First-principles data

## TiAl (110) (P4/mmm) on top of CoB (210) (Pnma)
r2SCAN+rVV10 results
work of separation: 4.30 J/m²
shortest distance across: 2.17 Å
contact potential: -1.17 eV

## Rh (111)/CuAlO2 (01−12) interface
r2SCAN+rVV10 results
spacing: 2.04 Å